Computed values

Crystal, Symmetry, System, Functional, Remark, Result
Mo, "Im-3m, cubic", "adsorbed atomic S on the (110) surface, surface: vicinal (5 4 -1) (no reconstruction), step-edge direction: [1-11], terrace width: 11.5 Å, coverage: 1 S per 8.1 Å of step, adsorption site: step, coordination: 2 Mo (step edge) + 1 Mo (terrace)", DFT-PBEsol, not checked against measurements, E − E(most stable terrace site) 0.12 eV
bare β-Si3N4 (0001) surface, -, "Ti atom (bonded to 4 O, and to N of the surface) of intact adsorbed Ti(OiPr)4, θ = 0.67 nm⁻²", r2SCAN+rVV10, "the surface is metastable, as it has a lower form", smallest bond length d(Ti–O) 1.78 Å; length of the longest titanium–oxygen bond 2.07 Å; Ti(adsorbate)-N(surface) bond distance 1.99 Å; Δz above the uppermost heavy atom of the adsorbate-free surface 1.6 Å
clean β-Mo2N(001), -, "ordered monolayer of the thiol C12H26S (R-SH → RS* + ½ H2, R = dodecyl), 3.69 molecules/nm², 2 per cell", rev-vdW-DF2, this kind of calculation missed its lab check; r2SCAN+rVV10's magnetism here may be an artefact, "molecular layer thickness, taken as the vertical distance from the uncoated surface's top atom to the layer's top atom, H not counted 12.1 Å"
α-cristobalite SiO2(101) with 4.9 Q3 silanols (single Si-OH) per nm², -, "reaction O-Zr(NEtMe)3* + O3 → O-Zr(NEtMe)2(NMeCHMe-OOOH)* (oxidant's insertion; following O-H* + Zr(NEtMe)4 → O-Zr(NEtMe)3* + HNEtMe; the grafted Zr is bonded to one O and one OH of the surface), A = 1.63 nm² per surface cell", HSE06-D3(BJ)//r2SCAN+rVV10, not checked against measurements; a higher saddle may lie on the way; a spin crossing wasn't calculated; one determinant describes ozone poorly, TS energy vs. separated reactants -0.89 eV; backward barrier from an intermediate 1.65 eV
amorphous phase of In-Ga-Zn-O with 10:1:1 cation stoichiometry, -, "In atom (bonded to 6 O; to 5 O without the defect; 2.54 Å from the defect) at interstitial H (charge +1; as a hydroxyl; nearest metals In at 2.5 Å, In at 2.6 Å, In at 2.6 Å, In at 2.8 Å and In at 3.1 Å)", DFT-r2SCAN, "such values missed their lab check, which had only other elements; a learned potential made the glass; includes a lasting rearrangement of the glass; the sign means little, as η is near 1", ¹¹⁵In nuclear quadrupole coupling constant (C_Q) 139 MHz; quadrupolar asymmetry 0.98
reactant complex of the gas-phase ligand exchange AlH(CH3)2 + Si(CH3)3(N(CH3)2) → AlH(N(CH3)2)(CH3) + Si(CH3)4, -, spin multiplicity 1, PBE0-D3(BJ)//ωB97X-D3(BJ), not checked against measurements, 298 K enthalpy referenced to the isolated reactants -107.4 kJ mol⁻¹
amorphous In-Ga-O with In:Ga = 1:5, -, "In atom (with a share of the trapped electrons; neighbours O at 2.11, 2.19, 2.24 and 2.30 Å; nearest metal Ga at 2.62 Å; 3.51 Å from the defect) at an O vacancy holding one H (charge -1; as H on metal; the missing O was bonded to 3 Ga; nearest metals Ga at 1.9 Å, Ga at 2.1 Å, Ga at 2.2 Å, Ga at 3.2 Å and Ga at 3.3 Å)", HSE06 ΔSCF on r2SCAN geometries, "not checked against measurements; a learned potential made the glass; metals trap two of the electrons, and in HSE06 such forms are almost never as stable as charge +1; without the cell's charged background, about 0.2 eV higher per unit of positive charge", "E_B(In 3d) − ⟨E_B(In 3d, defect-free film)⟩ -0.86 eV"
splitting of the germanium model compound Ge(GeH3)3-GeH3 at the Ge-Ge bond by the NH2O⁻ anion in water, -, "3 extra explicit H2O, [etchant] = 1 M, direct route, no adduct", ωB97M-V/C-PCM//B3LYP-D4, this method missed its lab check; ωB97M-V's barriers for Ge and SiGe are far above those from measured etch rates, Gibbs free energy barrier at 25 °C (largest rise from the reactants or any preceding minimum) 135.1 kJ mol⁻¹; log10 of the pseudo-first-order Eyring rate constant per bond in s⁻¹ at 25 °C and 1 mol/L etchant -10.9